formula, case, functional, remark, result
hydroxylated anatase TiO2(001) at a terminal OH coverage of 4.7 nm⁻², "surface Ti atom (bonded to 4 O, and to O of the adsorbate; 1.4 Å below the adsorbate-free surface's top heavy atom) beside adsorbed atomic O, coverage 0.78 per nm²", HSE06 ΔSCF on r2SCAN+rVV10 geometries, "the real surface's full reconstruction is left out; its calibration, in a metal, may not carry over; a bond of the surface opens; less sure for a transition metal in a compound", "Ti 2p3/2 BE (vs. E_vac of the adsorbate-free surface, one-point calibration to experiment) 463.32 eV"
bare TiN(100), "surface Ti atom (bonded to H and 5 N; 0.1 Å below the adsorbate-free surface's top heavy atom) beside intact adsorbed AlHMe2, coverage 0.86 per nm²", PBEsol ΔSCF on r2SCAN+rVV10 geometries, "its lab check passed, but had no case like this; its calibration, in a metal, may not carry over", Ti 2p3/2 core-level binding energy relative to EF (calibrated against one experimental peak) 454.73 eV